- Ra5AmO6 (radium americium oxide) in C2/m, #12: DFT-r2SCAN largest spin magnetic moment in an atom-centered sphere 5.96 μ_B
- CsCuCl3 in C2/c: r2SCAN+U+rVV10 largest spin magnetic moment in an atom-centered sphere 0.60 μ_B, energy of the lowest competing magnetic order relative to the lowest altermagnetic order -9.1 meV per magnetic atom [measured: CsCuCl3 (hexagonal, P6122): ordered moment 0.58 μB (for Cu, 4.2 K)]
- VCrPd6 intermetallic in P4/mmm, #123: DFT-r2SCAN largest spin magnetic moment in an atom-centered sphere 3.50 μ_B
- RbPuCl6 (rubidium plutonium chloride) in P-31c, #163: r2SCAN+U largest spin magnetic moment in an atom-centered sphere 3.29 μ_B, energy of the lowest competing magnetic order relative to the lowest altermagnetic order -0.6 meV per magnetic atom
- KFeNbSe3 (potassium iron niobium selenide) in P2_1/m, #11: DFT-r2SCAN largest spin magnetic moment in an atom-centered sphere 2.90 μ_B
- cubic strontium manganese trioxide: r2SCAN+U largest spin magnetic moment in an atom-centered sphere 2.51 μ_B [measured: ordered moment 2.6 μB (cubic perovskite, for Mn)]
- RbLa2Br6 (rubidium lanthanum bromide) in C2/m, #12: r2SCAN+rVV10 largest spin magnetic moment in an atom-centered sphere 0.14 μ_B
- V3Ir4Zn in P4/mmm: DFT-r2SCAN largest spin magnetic moment in an atom-centered sphere 0.77 μ_B
- BaIrO2 (barium iridium oxide) in Cmcm, #63: DFT-r2SCAN largest spin magnetic moment in an atom-centered sphere 0.18 μ_B
- V2CoPt3 intermetallic in Cmmm, #65: DFT-r2SCAN largest spin magnetic moment in an atom-centered sphere 1.87 μ_B
- RbGdMnTe3 (rubidium gadolinium manganese telluride) in Cmcm, #63: r2SCAN+rVV10 largest spin magnetic moment in an atom-centered sphere 7.03 μ_B, energy of the lowest competing magnetic order relative to the lowest altermagnetic order -10 meV per magnetic atom
- MgMnPd6 intermetallic in P4/mmm, #123: DFT-r2SCAN largest spin magnetic moment in an atom-centered sphere 4.16 μ_B